- monoclinic CsPdTe (space group C2/m, #12), (010)-oriented surface, 9.1 Å thick film: PBEsol (remark: doubtful: the gap is so narrow that the bands may be crossed or inverted) computed E_g^dir 0.128 eV
- monoclinic W4MoS7Se3 (space group Cm, #8), neutral W self-interstitial (W_i), supercell size: 30 atoms, reference: pure elements: r2SCAN (remark: doubtful: it includes the strain energy of another functional's geometry) defect formation enthalpy ΔH_f 4.36 eV
- Ta4Mo (space group R-3m), (0001) surface, 14.1 Å film: TM work function φ 3.70 eV
- In3Al2As4Sb (space group Imm2), (010) surface, 8.5 Å film: PBEsol computed bandgap 0.68 eV